Calculated properties

Al2Fe2Y in I4/mmm, no. 139, FM; DFT-PBEsol; unit-cell edge length a: 4.030 angstrom; c lattice constant: 9.774 angstrom; volumetric mass density: 5.326 g cm⁻³; avg. NN distance rNN: 2.413 angstrom